Computed values

Within HSE06 ΔSCF on r2SCAN geometries, the fluorine–vacancy complex (F_O–V_O) in monoclinic hafnium oxide in P21/c, No. 14 (charge +1, on the O site with 4 Hf at 2.14 to 2.25 Å and the O site with 3 Hf at 2.04 to 2.14 Å, atom: F with 3 Hf at 2.15 to 2.28 Å and 6 O at 2.48 to 2.77 Å, part of the defect) (remark: such values missed their lab check, which had only other elements) is found to have a F 1s core-level binding energy shift relative to substitutional F on the O site in charge state +1 of -0.10 eV. Within LDA, ytterbium-doped ZrO2, monoclinic P21/c polymorph, 18.8% cation-site substitution, 4.69% of O sites vacant as compensation (zero stress, one Zr26Yb6O61 special quasirandom structure (SQS)) (remark: not checked against measurements; the monoclinic phase is strongly distorted) is found to have an average high-frequency dielectric constant ε∞ of 5.03. Within rev-vdW-DF2, the reaction HCN* → CH* + N* on Si-terminated TaSi2(10-12) (remark: not checked against measurements; the surface itself rearranges) is found to have a reaction energy relative to isolated adsorbed species, without coadsorbate interactions of -0.96 eV. In vacancy with 2 added H atoms near the amorphous HfO2/amorphous In3GaZn2O8 interface (at a depth of 3.2 Å in amorphous In3GaZn2O8 from interface 1) was studied in r²SCAN (remark: one site in one model; not checked against measurements), where its energy change on passivation, atoms exchanged with H2 molecules, Fermi level at midgap of amorphous In3GaZn2O8 (negative if exothermic) equals -4.38 eV.